formula  system  method  remark  result
β-Si3N4(0001) with 6.0 OH/nm² and 6.0 NH/nm²  reaction [C4H12NSi]* + Ru(tmm)(CO)3 → [C4H12NSi]Ru(tmm)(CO)2* + CO (Ru(tmm)(CO)3 = tricarbonyl(trimethylenemethane)ruthenium) at a full inhibitor layer of bis(dimethylamino)dimethylsilane (bound by SiMe2(NMe2)2 + H* → SiC4H12N* + C2H7N; 2.0 per nm²), less one molecule per cell,, 1.50 nm² supercell, gas pressure 10 Pa  transition-state theory on rev-vdW-DF2//r2SCAN+rVV10  not checked against measurements; an unconfirmed saddle; the slab has a lower form; with estimated vibrations  log10 of the net rate per site in s⁻¹ at 150 °C, ignoring competing reactions -22.4; log10 of the net rate per site in s⁻¹ at 250 °C, ignoring competing reactions -18.3; log10 of the net rate per site in s⁻¹ at 350 °C, ignoring competing reactions -15.6
bare (111) face of copper  reaction HfCl4 → HfCl3* + Cl* at a full inhibitor layer of ethanethiol (bound by EtSH → C2H5S* + ½ H2; 6.1 per nm²), 1.48 nm² supercell, gas pressure 10 Pa  transition-state theory on optB88-vdW//r2SCAN+rVV10  not checked against measurements; a product has no bond to the surface, and might desorb; from a constrained structure, not a true saddle; includes a rearrangement of the surface; the inhibitors move aside, over an unknown barrier; the product can fall back, so it assumes a further step that takes 1 s; with estimated vibrations  log10 of the net rate per site in s⁻¹ at 150 °C, ignoring competing reactions -11.9; log10 of the net rate per site in s⁻¹ at 250 °C, ignoring competing reactions -12.0; log10 of the net rate per site in s⁻¹ at 350 °C, ignoring competing reactions -12.0
amorphous HfO2 with 6.7 OH/nm²  reaction [CH3O3S]* + HfCp(NMe2)3 → NMe2* + [CH3O3S]Hf(C5H5)(NMe2)2* (HfCp(NMe2)3 = (cyclopentadienyl)tris(dimethylamido)hafnium) at a full inhibitor layer of methanesulfonic acid (bound by MeSO3H + OH* → CH3SO3* + H2O; 4.2 per nm²), 1.19 nm² supercell, gas pressure 10 Pa  transition-state theory on ωB97M-V//r2SCAN+rVV10  not checked against measurements; from a constrained structure, not a true saddle; in the adsorbed product the ligand only bridges to the surface; one patch of a glass that a learned potential made; other bonds change too; the product can fall back, so it assumes a further step that takes 1 s; with estimated vibrations  log10 of the net rate per site in s⁻¹ at 150 °C, ignoring competing reactions -21.1; log10 of the net rate per site in s⁻¹ at 250 °C, ignoring competing reactions -18.4; log10 of the net rate per site in s⁻¹ at 350 °C, ignoring competing reactions -16.8
bare (0001) face of ruthenium  reaction TiCl4 → TiCl3* + Cl* at a full inhibitor layer of aniline (bound by aniline → C6H6N* + ½ H2; 1.9 per nm²), less one molecule per cell,, 1.57 nm² supercell, gas pressure 10 Pa  transition-state theory on rev-vdW-DF2//r2SCAN+rVV10  not checked against measurements; from a constrained structure, not a true saddle; other bonds change too; the product can fall back, so it assumes a further step that takes 1 s; with estimated vibrations  log10 of the net rate per site in s⁻¹ at 150 °C, ignoring competing reactions 2.9; log10 of the net rate per site in s⁻¹ at 250 °C, ignoring competing reactions 2.5; log10 of the net rate per site in s⁻¹ at 350 °C, ignoring competing reactions 2.2
methylated amorphous SiO2 with 2.8 Si-CH3/nm² and 1.4 OH/nm² (model of SiOCH)  reaction Ru(tmm)(CO)3 → Ru(tmm)(CO)2* + CO (Ru(tmm)(CO)3 = tricarbonyl(trimethylenemethane)ruthenium) at a full inhibitor layer of (dimethylamino)dimethyl(octyl)silane (bound by SiMe2(nOct)(NMe2) + H* → SiC10H23* + C2H7N; 0.7 per nm²), 1.45 nm² supercell, gas pressure 10 Pa  transition-state theory on HSE06-D3(BJ)//r2SCAN+rVV10  not checked against measurements; one patch of a glass that a learned potential made; the slab may have a lower form; with estimated vibrations  log10 of the net rate per site in s⁻¹ at 150 °C, ignoring competing reactions -18.2; log10 of the net rate per site in s⁻¹ at 250 °C, ignoring competing reactions -14.8; log10 of the net rate per site in s⁻¹ at 350 °C, ignoring competing reactions -12.5
amorphous Al2O3 with 7.2 OH/nm²  reaction [C8H17S]* + MoO2Cl2 → Cl* + [C8H17S]MoO2Cl at a full inhibitor layer of 1-octanethiol (bound by OctSH + OH* → C8H17S* + H2O; 4.5 per nm²), 1.11 nm² supercell, gas pressure 10 Pa  transition-state theory on rev-vdW-DF2//r2SCAN+rVV10  not checked against measurements; from a constrained structure, not a true saddle; one patch of a glass that a learned potential made; the slab has a lower form; the top may be a constrained point on the way into the layer; with estimated vibrations  log10 of the net rate per site in s⁻¹ at 250 °C, ignoring competing reactions -2.0; log10 of the net rate per site in s⁻¹ at 400 °C, ignoring competing reactions -1.7; log10 of the net rate per site in s⁻¹ at 550 °C, ignoring competing reactions -1.4
bare (110) face of molybdenum  reaction Hf(NMe2)4 → Hf(NMe2)3* + NMe2* (Hf(NMe2)4 = tetrakis(dimethylamido)hafnium) at a full inhibitor layer of 3-hexyne (bound by hexyne → C6H9* + ½ H2; 3.3 per nm²), 1.54 nm² supercell, gas pressure 10 Pa  transition-state theory on rev-vdW-DF2//r2SCAN+rVV10  not checked against measurements; a structure isn't fully relaxed; from a constrained structure, not a true saddle; the final products' energy is unknown; with estimated vibrations  log10 of the net rate per site in s⁻¹ at 150 °C, ignoring competing reactions -40.9; log10 of the net rate per site in s⁻¹ at 250 °C, ignoring competing reactions -34.2; log10 of the net rate per site in s⁻¹ at 350 °C, ignoring competing reactions -29.7
bare (110) face of tungsten  reaction Zr(NMe2)4 → C8H23N4Zr* + H* (by C-H scission; Zr(NMe2)4 = tetrakis(dimethylamido)zirconium), 1.13 nm² supercell, gas pressure 10 Pa  transition-state theory on r2SCAN+rVV10  this method missed its lab check on sticking probabilities  log10 of the net rate per site in s⁻¹ at 150 °C, ignoring competing reactions 4.2; log10 of the net rate per site in s⁻¹ at 250 °C, ignoring competing reactions 4.1; log10 of the net rate per site in s⁻¹ at 350 °C, ignoring competing reactions 4.1; log10 of the net rate per site in s⁻¹ at 450 °C, ignoring competing reactions 4.1